Within r²SCAN+rVV10, monoclinic Cs3SeS2 (P2/m) is found to have a density of 4.30 g/cc, an energy above the convex hull of competing phases of 8 meV per atom and a cohesive energy of 3.02 eV atom⁻¹.
Within PBE, orthorhombic Sc2NiGe (Pnma) is found to have a density of 4.95 g/cc, an energy above the convex hull of competing phases of 68 meV per atom, a cohesive energy of 4.85 eV atom⁻¹ and a total density of states (TDOS) at EF of 0.90 per eV per atom.
Within r2SCAN, rhombohedral MnTcO3 (R3c) is found to have a density of 6.09 g/cc, an energy above the convex hull of competing phases of 35 meV per atom and a cohesive energy of 5.37 eV atom⁻¹.
Ca2Co3Ge5 (Ibam) was studied in r2SCAN, where its density equals 6.32 g/cc, its energy above the convex hull of competing phases equals 31 meV per atom, its cohesive energy equals 4.13 eV atom⁻¹ and its total density of states (TDOS) at EF equals 0.34 per eV per atom.
monoclinic KLiSi2O5 (P21) was studied in PBEsol, where its density equals 2.51 g/cc.
Within r²SCAN+rVV10, cinnabar (HgS) is found to have a density of 8.11 g/cc, an energy above the convex hull of competing phases of -158 meV per atom and a cohesive energy of 2.15 eV atom⁻¹. As measured, HgS (P3121) has a density of 8.18 g/cm³ (cinnabar, typical value for natural mineral). As measured, HgS (phase not stated) has a cohesive energy of 95 kcal/mol.
Within PBE, Re3Ga2B2 (Cmmm) (no spin) is found to have a density of 14.20 g/cc, a cohesive energy of 5.80 eV atom⁻¹ and a total density of states (TDOS) at EF of 0.56 per eV per atom.
tetragonal U5N6S4 (I4/mmm) was studied in r2SCAN, where its density equals 10.27 g/cc, its energy above the convex hull of competing phases equals -3 meV per atom, its cohesive energy equals 6.22 eV atom⁻¹ and its total density of states (TDOS) at EF equals 0.62 per eV per atom.
orthorhombic LaCo4B (Cmmm) (non-spin-polarized) was studied in r2SCAN, where its density equals 8.55 g/cc, its cohesive energy equals 4.79 eV atom⁻¹ and its total density of states (TDOS) at EF equals 1.29 per eV per atom.
Sr2Ac2Fe4O11 (P4/mmm) was studied in r2SCAN, where its density equals 7.00 g/cc, its energy above the convex hull of competing phases equals 54 meV per atom and its cohesive energy equals 5.73 eV atom⁻¹.
Within r2SCAN, Na2Li3CuO4 (C2/m) is found to have a density of 2.96 g/cc, an energy above the convex hull of competing phases of 42 meV per atom and a cohesive energy of 3.75 eV atom⁻¹.
orthorhombic BaSiO3 (Pnma) was studied in PBE, where its density equals 4.26 g/cc, its energy above the convex hull of competing phases equals 30 meV per atom and its cohesive energy equals 6.13 eV atom⁻¹. When BaSiO3 (P212121) is measured, the density is 4.44 g/cm³.